Q: What does DFT-PBEsol give for InAl2P3 (Imm2, orthorhombic) (+2.4% biaxial strain parallel to (001))?
A: The calculated E_gap is 1.31 eV.

Task: estimate the DFT-PBEsol result for Sr2HfS4 (I4/mmm, tetragonal).
Answer: elastic modulus C13 34.79 GPa, elastic modulus C33 127.3 GPa, elastic modulus C44 23.91 GPa, isotropic Poisson ratio (VRH) 0.292, isotropic aggregate V_P 4.880 km s⁻¹ and transverse sound velocity v_t of the polycrystalline aggregate 2.646 km s⁻¹

Task: estimate the DFT (LDA) result for NbMoN (P4/nmm) (-1% biaxial strain in the (001) plane).
Answer: density of states N(E) averaged over approximately E_F ± 0.2 eV 0.290 states/eV per atom, strain energy 5.622 meV per atom and average in-plane stress (σ_xx + σ_yy)/2 (tensile > 0) -7.457 GPa

Q: What does rVV10 give for Se4O9 (R-3, rhombohedral)?
A: The E_f is -0.59 eV per atom.

Q: What does BLYP+D3 give for SrInP (P3m1, trigonal)?
A: The E_f is -0.94 eV per atom.

Q: What does DFT-HSE06 give for SrMgZnGa2 (I-4m2, tetragonal) ((110) plane strained biaxially by +1.5%, remaining dimensions unchanged) (remark: without LO-TO splitting)?
A: The highest optical phonon frequency at Γ is 228 cm⁻¹.

Q: What does DFT-PBEsol give for LaNbS4 (P2/c) (remark: doubtful)?
A: The directionally averaged hole effective mass (harmonic mean) is 0.664 m₀.

Task: estimate the DFT-r2SCAN result for H4PbNCl3 (R3, rhombohedral).
Answer: unit cell dimension a 7.533 Å, unit-cell edge length c 10.76 Å, density 3.125 g/cm^3, average nearest-neighbor distance 1.640 Å, shortest bond length from Cl to its first coordination sphere 2.260 Å and maximum distance from Cl to its first-shell neighbors 2.260 Å

Q: What does DFT-r2SCAN give for Ru4Zn2SnGe (P4/mmm, tetragonal)?
A: The electrical resistivity at 300 K is 16.5 μΩ·cm.

Task: estimate the LDA+U+SOC result for CuNiGe3O8 (Cm, monoclinic).
Answer: net spin moment 0.23 μ_B/atom

Q: What does DFT-r2SCAN give for VRuSi (P6_3/mmc, hexagonal)?
A: The V/N is 12.9 A^3/atom.

Task: estimate the DFT-PBEsol result for NbCo2Ni (P4/mmm, tetragonal).
Answer: K_0 249 GPa